r²SCAN predicts that an O atom (bonded to 2 Ga and 1 Zn at 1.78 to 1.98 Å) in underdense amorphous InGaZnO4 of density 4.75 g/cm³ (sample 7, generated by quenching, no defect introduced) (remark: such values missed their lab check; a learned potential made the glass; the sign means little, as η is near 1) has a nuclear quadrupole coupling constant C_Q of ¹⁷O of -4.54 MHz and a quadrupolar asymmetry parameter ηQ of 0.94.